{"compound": "Ir2MgO6", "space_group": "P321, no. 150", "method": "r2SCAN", "volume [Å^3/atom]": 10.2}